Computed values

Formula; System; Functional; Remark; Net s spin on the atom (in its PAW sphere) [electrons]; Net p spin on the atom (in its PAW sphere) [electrons]
amorphous In-Ga-Zn oxide (In:Ga:Zn = 4:2:3); "O atom (neighbours Zn at 1.87 Å (which has 3 O), In at 2.08 Å (4 O), In at 2.17 Å (6 O); 2.66 Å from the defect) at an O vacancy (charge +1; the missing O was bonded to 2 In and 2 Zn; nearest metals In at 1.9 Å, Zn at 2.2 Å, In at 2.3 Å, Zn at 2.6 Å and In at 3.4 Å)"; LAK on r2SCAN geometries; "a learned potential made the glass; this form is never the stable one in HSE06"; 0.005; 0.062